At the r2SCAN+rVV10 and r2SCAN level, monoclinic ZnIn2Se2S2 (C2) (remark: signs depend on the cell's orientation) shows an e14 component of the piezoelectric stress tensor of -0.05 C m⁻², an e16 component of the piezoelectric stress tensor of -0.25 C m⁻², an e21 component of the piezoelectric stress tensor of -0.32 C m⁻², an e22 component of the piezoelectric stress tensor of -0.03 C m⁻², an e23 component of the piezoelectric stress tensor of 0.26 C m⁻² and an e25 component of the piezoelectric stress tensor of -0.03 C m⁻².
At the DFT (r2SCAN) level, trigonal YCuZnAs2 (P3m1) (remark: signs depend on the cell's orientation) shows an e15 component of the piezoelectric stress tensor of 0.42 C m⁻², an e22 component of the piezoelectric stress tensor of -0.17 C m⁻², an e31 component of the piezoelectric stress tensor of -0.04 C m⁻² and an e33 component of the piezoelectric stress tensor of -0.06 C m⁻².
According to r2SCAN+U and HSE06, monoclinic NiV3O8 (C2) (remark: signs depend on the cell's orientation) has an e34 component of the piezoelectric stress tensor of -0.01 C m⁻² and an e36 component of the piezoelectric stress tensor of 0.17 C m⁻².
According to DFT (r2SCAN), hexagonal Ba7Cl2F12 (P-6) (remark: signs depend on the cell's orientation) has an e11 component of the piezoelectric stress tensor of 0.15 C m⁻² and an e22 component of the piezoelectric stress tensor of 0.10 C m⁻².
According to r2SCAN+rVV10 and r2SCAN, trigonal YCuTe2 (P3m1) (remark: signs depend on the cell's orientation) has an e15 component of the piezoelectric stress tensor of -0.19 C m⁻², an e22 component of the piezoelectric stress tensor of 0.08 C m⁻², an e31 component of the piezoelectric stress tensor of -0.10 C m⁻² and an e33 component of the piezoelectric stress tensor of -0.27 C m⁻².
At the r2SCAN+U and HSE06 level, monoclinic YTiO3 (Cc) (remark: signs depend on the cell's orientation) shows an e11 component of the piezoelectric stress tensor of -0.98 C m⁻², an e12 component of the piezoelectric stress tensor of -0.01 C m⁻², an e13 component of the piezoelectric stress tensor of 0.06 C m⁻², an e15 component of the piezoelectric stress tensor of -0.32 C m⁻², an e24 component of the piezoelectric stress tensor of 0.61 C m⁻² and an e26 component of the piezoelectric stress tensor of -0.47 C m⁻².
According to r2SCAN+rVV10 and r2SCAN, IrSF (P3m1) (remark: signs depend on the cell's orientation) has an e15 component of the piezoelectric stress tensor of 0.28 C m⁻², an e22 component of the piezoelectric stress tensor of 0.19 C m⁻², an e31 component of the piezoelectric stress tensor of -0.48 C m⁻² and an e33 component of the piezoelectric stress tensor of -0.10 C m⁻².
At the DFT (r2SCAN) level, triclinic CdC7H2O6·3H2O (P1) (remark: signs depend on the cell's orientation) shows an e11 component of the piezoelectric stress tensor of 0.31 C m⁻², an e12 component of the piezoelectric stress tensor of 0.06 C m⁻², an e13 component of the piezoelectric stress tensor of 0.09 C m⁻², an e14 component of the piezoelectric stress tensor of 0.02 C m⁻², an e15 component of the piezoelectric stress tensor of 0.11 C m⁻² and an e16 component of the piezoelectric stress tensor of -0.01 C m⁻².